First-principles data

- gaseous MgCp(vinyl), name: (cyclopentadienyl)(vinyl)magnesium: ωB97M-V//ωB97X-D3(BJ) C 2p character of the orbital vacated on vertical ionization 98 %, root-mean-square (RMS) radius of the orbital from which the electron is removed in vertical ionization 1.8 Å
- gaseous YEt2(NH2), name: amidodiethylyttrium: ωB97M-V//ωB97X-D3(BJ) C 2p character of the orbital vacated on vertical ionization 70 %, Y 4d character of the orbital vacated on vertical ionization 12 %, H 1s character of the orbital vacated on vertical ionization 8 %, C 2s character of the orbital vacated on vertical ionization 5 %, weight of the vertical-ionisation hole orbital outside the span of the occupied free-atom shells 4 %, root-mean-square (RMS) radius of the orbital from which the electron is removed in vertical ionization 2.2 Å